First-principles data

We ran PET-OMat-S (machine-learned potential) on As2Fe4Sc (space group P42/mnm) and found that its bulk modulus is 110 GPa. We ran r²SCAN+SOC on Ru5V3 (space group Pbam) and found that its density of states within about 0.4 eV of the Fermi level is 0.523 states/eV per atom. When a neutral tin vacancy defect (Vac_Sn) in CdMg3O8Sn2 (space group C2/m) (28-atom cell) is calculated with TPSS, the net spin moment of the cell is 4 μB and the largest spin moment on one atom is 0.625 μB. When a neutral N vacancy in TaNbN2 (space group P-62m) (36-atom cell) is calculated with r²SCAN, the mean outward shift of the defect site's first shell of neighbours is 0.012 Å and the largest shift of a host atom is 0.034 Å. We ran SCAN on a neutral tin vacancy defect (Vac_Sn) in CrO2Sn (space group R-3m) (28-atom cell) and found that its density of states within about 0.4 eV of the Fermi level is 0.132 states/eV per atom, its spin polarisation near the Fermi level is 29.15 %, its net spin moment of the cell is 20.89 μB and its largest spin moment on one atom is 2.872 μB. When a neutral S vacancy (site 1 of 4) in TiMo3S4Se4 (space group P3m1) (36-atom cell) is calculated with LDA, the density of states within about 0.4 eV of the Fermi level is 0.247 states/eV per atom. We ran r²SCAN on the (11-20) surface of In2O3 (space group R-3) (11.1 Å film) and found that its surface energy is 1.34 J/m2. We ran PBEsol on a neutral hafnium interstitial (Hf_i) in Hf2N3Sr (space group Immm) (30-atom cell) and found that its density of states within about 0.4 eV of the Fermi level is 0.267 states/eV per atom. When MnSe (space group P4/nmm) is calculated with HSE06, the largest spin moment on one atom is 4.275 μB. When the (110) surface plane of AgCsKSb (space group Ama2) (10.2 Å film) is calculated with HSE06, the ionization energy is 2.32 eV. When neutral gold on the antimony site (Au_Sb) in AuPd2SbSn (space group P3m1) (30-atom cell, from the pure elements) is calculated with r²SCAN+SOC (remark: doubtful: it includes the strain energy of another functional's geometry), the defect formation energy is 0.14 eV. We ran HSE06 on C4CoHgN4S4 (space group I-4) and found that its calculated widest gap near the Fermi level is 3.381 eV, its calculated gap between filled and empty levels is 3.381 eV and its largest spin moment on one atom is 2.662 μB. We ran MS0 on Pt3Te8Ti (space group P-3m1) and found that its density of states within about 0.4 eV of the Fermi level is 0.494 states/eV per atom. We ran PET-OMat-S (machine-learned potential) on Au4Ba2Ge3Zn (space group P-4m2) and found that its elastic constant C44 is 25.17 GPa and its Poisson's ratio (Hill average) is 0.344. We ran PBEsol on the (100) surface plane of F4KMoNaO2 (space group P4/nmm) (6.0 Å film) and found that its surface energy is 0.16 J/m2. We ran HSE06 on Ga substituting for Zn (11-fold site) in Ir2AuZn4 (space group Cmmm) (1 in 16) and found that its density of states within about 0.4 eV of the Fermi level is 0.203 states/eV per atom.